DFT results

Formula  Symmetry  Case  Method  Volume [Å³/atom]
BSi2P  I-42d, No. 122  at 8 GPa  DFT (PBEsol)  14.2